Calculated properties

r²SCAN gives Cd1 Cl2 I2 Tl2 [I4/mmm, no. 139] a mean atomic volume of 34.2 Å³/atom.
PBE gives As2 Co1 Ti2 [Pn$\bar{3}$m, no. 224] a formation energy from the elements of -0.57 eV per atom.
PBEsol predicts that LaCoSi [P4/nmm] has a mean atomic volume of 19.1 Å³/atom.
r²SCAN+U+rVV10 gives Cl4 Cs1 Mn1 [P4/mmm, no. 123] a mean atomic volume of 29.6 Å³/atom.
PBE predicts that Ti2AsTe2 [R-3m] has a total magnetic moment per atom of 0.00 μB/atom.
r²SCAN+U gives Ni5F12 [Cmmm] (remark: the magnetic order is undecided) a total magnetic moment per atom of 0.24 μB/atom.
PBE gives Cs2 In1 K1 Sb2 [Ibam, no. 72] a total magnetic moment per atom of 0.00 μB/atom.
r²SCAN predicts that N2 Ti1 V1 [R$\bar{3}$m, no. 166] has a formation energy from the elements of -1.62 eV per atom.
r²SCAN gives Cr1 Mn4 Se5 [C222$_{1}$, no. 20] a mean atomic volume of 19.6 Å³/atom.
r²SCAN predicts that As1 S1 Se1 [Fdd2, no. 43] has a mass density of 2.97 g/cm3 and a cohesion energy of 2.87 eV per atom.
DD-RSH-CAM with spin-orbit coupling predicts that Cl2 Na1 Tl1 [R$\bar{3}$m, no. 166] has a calculated energy band gap of 4.90 eV.
PBE with spin-orbit coupling, by independent particles and with the shift to HSE06's gap, at 589 nm predicts that Au1 Cl2 Li1 [R$\bar{3}$m, no. 166] (gap: HSE06, wavelength: 589, thickness: 500) has a refractive index at 589 nm including spin-orbit coupling (for photon energies below the direct gap) of 2.10 and a birefringence at 589 nm (if below the direct band gap, with SOC) of 0.168.
r²SCAN gives hexagonal gadolinium disilicide a largest atomic magnetic moment of 7.12 Bohr magnetons, a spontaneous magnetization of 0.00 T, a magnitude of the spin polarisation P at the Fermi energy of 0.0 % and an E(lowest non-FM order) − E(FM) of -75 meV per magnetic atom.
r²SCAN gives Zr$_{2}$CS (zirconium carbosulfide) [R3m, no. 160] a mass density of 6.07 g/cm3, an energy relative to competing phases of 23 meV/atom, a cohesion energy of 7.02 eV per atom and a total density of states (TDOS) at E$_{F}$ of 0.08 per eV per atom. Experimentally, Zr2CS (P63/mmc) has a density of 6.2 g/cm³.
r²SCAN predicts that Ba1 Co1 La2 O5 [I4/mcm, no. 140] has a calculated energy band gap of 1.52 eV.
r²SCAN gives Al2 Na2 O5 Zn1 [C2/m, no. 12] a calculated energy band gap of 3.52 eV.